First-principles data

Task: estimate the rev-vdW-DF2 result for the reaction Ru(cyclo[C(CHCH3)CHCHCHCH])* → Ru* + cyclo[C(CHCH3)CHCHCHCH]* on Ru(0001) (remark: the barrier may be too low, as DFT didn't follow the whole path).
Answer: Ru-C distance in the transition state (breaking bond) 2.54 Å, magnitude of the transition state's imaginary frequency (rigid slab) 74 cm-1, net Bader charge on the adsorbate in the transition state -0.51 e and zero-point correction to the forward barrier 0.02 eV